DFT results

r2SCAN ΔSCF on r2SCAN+rVV10 geometries predicts that a surface Ru atom (bonded to 9 Ru, and to I of the adsorbate; level with the adsorbate-free surface's top heavy atom; one of 9 alike) beside reacted TiI4 (split into I3Ti (on Ru) and I (on Ru)) on bare Ru(0001) (coverage 0.99 per nm²) (remark: its lab check passed, but had no case like this; other products may be lower) has a core-level Ru 3d5/2 binding energy (from the Fermi level, calibrated to one measured line) of 279.65 eV, a core-level Ru 3d5/2 binding-energy shift (relative to the substrate's own line) of -0.34 eV, an initial-state part of the Ru 3d5/2 shift (relative to the substrate's own line) of -0.28 eV and a final-state (screening) part of the Ru 3d5/2 shift (relative to the substrate's own line) of -0.06 eV.

ωB97M-V//ωB97X-D3(BJ) predicts that the gas-phase dissociation SnCl2(py)⁺ → SnCl2 + pyridine⁺ (py: pyridine) (remark: not checked against measurements) has a dissociation energy at 0 K of 1.93 eV.

r2SCAN with HSE06 band edges gives a Sc dopant on a Zn site (ScZn) in wurtzite ZnO (in the growth that favours it most, with chemical potentials relative to the elements of -4.73 eV for Sc and 0 eV for Zn) (remark: not checked against measurements) a formation energy with Fermi level at valence band top (charge +1) of -1.89 eV and a formation energy with Fermi level in mid gap of -0.62 eV.

hybrid DFT (HSE06) predicts that a La dopant on a Hf site (LaHf) in monoclinic HfO<sub>2</sub> (charge +1, spin 1, about C1 symmetry, nucleus: O with 2 Hf at 2.04 to 2.22 Å, 1 O at 2.29 Å and 1 La at 2.34 Å, with the most spin, mean of 2 alike) (remark: a lower, rearranged state exists) has a net p spin on the atom (in its PAW sphere) of 0.430 electrons.

rev-vdW-DF2 gives CpH* on Pt(111) a shortest bond from adsorbate C to surface Pt of 2.11 Å and a longest C-C bond length within the adsorbate of 1.53 Å.

r2SCAN-D4//ωB97X-D3(BJ) gives the gas-phase dissociative electron attachment e⁻ + MoCl3(NCMe)2 → MoCl3(NCMe)⁻ + MeCN (NCMe: acetonitrile) (remark: not checked against measurements) a thermochemical threshold energy at 0 K of -1.06 eV.

optB88-vdW//r2SCAN+rVV10 predicts that the reaction [C2H3O2]* + WF6 → F* + [C2H3O2]WF5* at a full inhibitor layer of acetic acid (bound by AcOH → C2H3O2* + ½ H2; 5.6 per nm²) on TiN (100), bare (1.78 nm² cell) (remark: not checked against measurements; an unconfirmed saddle) has a transition-state energy (relative to the separated reactants) of -0.22 eV.

DFT (r2SCAN) predicts that an In atom (with a share of the trapped electrons; neighbours O at 2.13, 2.15 and 2.16 Å; nearest metal Ga at 2.60 Å; 2.11 Å from the defect) at an O vacancy holding one H (charge -1; as H on metal; the missing O was bonded to 1 Ga and 3 Zn; nearest metals Zn at 2.0 Å, Ga at 2.0 Å, In at 2.1 Å, Zn at 2.8 Å and Ga at 2.9 Å) in amorphous phase of InGaZnO<sub>4</sub> (3 K/ps quench) (remark: not checked against measurements; a learned potential made the glass; metals trap two of the electrons, and in HSE06 such forms are almost never as stable as charge +1; without the cell's charged background, about 0.2 eV higher per unit of positive charge; with the core hole its sign may differ) has an initial-state In 1s binding-energy shift (relative to its element's mean in the defect-free film) of 0.40 eV and an initial-state In 1s binding-energy shift (relative to the same atom without the defect) of -0.10 eV.